Calculated properties

Ge2SSe (space group Pmc21), sheet, 2 layers
functional: rev-vdW-DF2
mean distance to the nearest neighbour: 2.480 Å
height between the outermost atoms: 7.998 Å
mean spacing of the layers: 5.371 Å

Si₂V, thin film exposing the (0001) face, thickness of about 10 Å, with substitution of the outermost V by Mo
functional: PBEsol
remark: doubtful
mean distance to the nearest neighbour: 2.473 Å
height between the outermost atoms: 8.597 Å
distance from a replaced site to the nearest atom of the rest of the film: 2.432 Å

TiTaSi4 (space group Amm2), (010) surface, 3.6 Å film
functional: PBE
mean distance to the nearest neighbour: 2.473 Å
distance between the film's outermost nuclei: 3.413 Å
shortest distance between two atoms: 2.366 Å

β-InSe, two-dimensional structure, 3-layer-thick film
functional: PBE+D3(BJ)
mean distance to the nearest neighbour: 2.661 Å
height between the outermost atoms: 22.13 Å
mean spacing of the layers: 8.374 Å

Ag, thin film exposing the (111) face, thickness of about 10 Å, with substitution of the outermost Ag by Al
functional: PBE
mean distance to the nearest neighbour: 2.848 Å
height between the outermost atoms: 7.043 Å
distance from a replaced site to the nearest atom of the rest of the film: 2.848 Å

CrB (space group Cmcm), (001) surface, 21.7 Å film
functional: PBEsol
mean distance to the nearest neighbour: 1.945 Å
distance between the film's outermost nuclei: 20.26 Å
shortest distance between two atoms: 1.740 Å

AsNiRh (space group P4/nmm, tetragonal), (100) face, 8.9 Å thick layer
functional: PBEsol
mean distance to the nearest neighbour: 2.348 Å
distance between the film's outermost nuclei: 7.199 Å
shortest distance between two atoms: 2.315 Å

LiAlO2 (space group P41212), (001) surface, 4.7 Å film
functional: PBEsol
mean distance to the nearest neighbour: 1.736 Å
distance between the film's outermost nuclei: 3.364 Å
shortest distance between two atoms: 1.672 Å

Al₂B₃P₅ (space group Cm, monoclinic), (010) face, 6.8 Å thick layer
functional: PBEsol
mean distance to the nearest neighbour: 2.019 Å
distance between the film's outermost nuclei: 6.160 Å
shortest distance between two atoms: 1.906 Å

ordered Mg₀.₂₅Zn₀.₇₅O (space group Amm2, orthorhombic), (010) face, 7.9 Å thick layer
functional: PBE
mean distance to the nearest neighbour: 1.904 Å
distance between the film's outermost nuclei: 6.961 Å
shortest distance between two atoms: 1.855 Å

AgAlCo (space group I4mm, tetragonal), (100) face, 8.7 Å thick layer
functional: PBEsol
mean distance to the nearest neighbour: 2.457 Å
distance between the film's outermost nuclei: 7.825 Å
shortest distance between two atoms: 2.287 Å

NiPtSi₂Ti₂ (space group Pmc2₁, orthorhombic), (010) face, 14.5 Å thick layer
functional: PBE
mean distance to the nearest neighbour: 2.432 Å
distance between the film's outermost nuclei: 13.01 Å
shortest distance between two atoms: 2.303 Å

PdS2 (space group Pbca), (010) surface, 8.4 Å film
functional: LDA
mean distance to the nearest neighbour: 2.137 Å
distance between the film's outermost nuclei: 7.046 Å
shortest distance between two atoms: 2.028 Å

W2GeSi3 (space group Imma), (001) surface, 12.0 Å film
functional: PBE
mean distance to the nearest neighbour: 2.582 Å
distance between the film's outermost nuclei: 11.22 Å
shortest distance between two atoms: 2.466 Å

IrNiSi2 (space group Pmn21), (100) surface, 3.5 Å film
functional: PBE
mean distance to the nearest neighbour: 2.245 Å
distance between the film's outermost nuclei: 1.816 Å
shortest distance between two atoms: 2.223 Å

zinc blende SeZn (space group F4̄3m, cubic), (110) face, 6.1 Å thick layer
functional: PBE
mean distance to the nearest neighbour: 2.430 Å
distance between the film's outermost nuclei: 4.340 Å
shortest distance between two atoms: 2.412 Å